Calculated properties

hexagonal aluminum oxide (space group P6₃/mmc), under an applied pressure of 4 GPa
functional: DD-r²SCANH
theoretical direct gap E_g,dir: 8.200 eV
observed: Al2O3 (hR10, R-3c) at ambient pressure: band gap 8.7 eV (ceramic, >99% purity)

B1 magnesia
functional: GW (G₀W₀@LDA)
theoretical direct gap E_g,dir: 7.513 eV
observed: band gap 8.0 eV (rock-salt, approximate value)

trigonal AgSnGaF₆ (space group P312), under an applied pressure of 10 GPa
functional: DD-r²SCANH
theoretical direct gap E_g,dir: 5.207 eV

Pb3S2Se (space group I4/mmm), at 1 GPa
functional: HSE06
theoretical direct gap E_g,dir: 0.744 eV